DFT results

* Hf₂Ta₂C₃ in C2/m, No. 12: DFT (r2SCAN) (remark: metallic, and in good metals electrons carry most of the heat) bulk modulus divided by modulus of rigidity 1.48, longitudinal sound velocity 5.71 km s⁻¹, sound velocity v_T (shear mode) 3.40 km s⁻¹, mean sound speed 3.77 km s⁻¹, T_Debye 474 K, κ_ph,min 1.2 W/mK
* vacancy-ordered double perovskite Cs₂PtCl₆: r²SCAN+rVV10 bulk modulus divided by modulus of rigidity 1.77, longitudinal sound velocity 2.56 km s⁻¹, sound velocity v_T (shear mode) 1.45 km s⁻¹, mean sound speed 1.62 km s⁻¹, T_Debye 157 K, κ_ph,min 0.32 W/mK
* Y₂Hf₂Sn₂N in I4/mmm, No. 139: DFT (r2SCAN) (remark: metallic, and in good metals electrons carry most of the heat) bulk modulus divided by modulus of rigidity 1.97, longitudinal sound velocity 4.55 km s⁻¹, sound velocity v_T (shear mode) 2.50 km s⁻¹, mean sound speed 2.79 km s⁻¹, T_Debye 296 K, κ_ph,min 0.68 W/mK
* Pd₂Ag in I4/mmm, No. 139: DFT (r2SCAN) (remark: metallic, and in good metals electrons carry most of the heat) bulk modulus divided by modulus of rigidity 2.99, longitudinal sound velocity 4.42 km s⁻¹, sound velocity v_T (shear mode) 2.13 km s⁻¹, mean sound speed 2.39 km s⁻¹, T_Debye 285 K, κ_ph,min 0.77 W/mK